| Formula | Space group | Theory | me* [m_e] |
|---|---|---|---|
| ZnSnMg2O4 | #25 | SG4 | 0.34 |
| InAgGeTe4 | #82 | MS-B86bl | 0.14 |
| BaSr2Sb2 | P-3m1 | PBEsol | 0.39 |
| K2AgLiTeSe | I212121 | BEEF-vdW | 0.19 |
| Lu2Ba2O5 | #123 | LDA | 0.66 |
| SrCdSSe | R3m | r²SCAN+D3(BJ)-ATM | 0.19 |
| AuCaH3 | #160 | HSE12s | 0.34 |
| InAcSrO4 | #107 | r2SCAN | 0.33 |